According to r2SCAN+rVV10 shifted to the HSE06 gap, BaEr2Te4 (Pnma) (remark: 4f levels left out) has a calculated excess of the optical onset over the energy gap of 0.81 eV, a direct absorption onset at α = 10 μm⁻¹ of 2.75 eV, a direct-transition absorption coefficient α(589 nm) of 0.87 per μm and an ideal solar cell efficiency for a 0.5 μm thick absorber with direct absorption only of 13.4 %.